Simulation summary

When cubic GeMg₂ is calculated with DFT-r2SCAN, the volume is 21 Å³ per atom.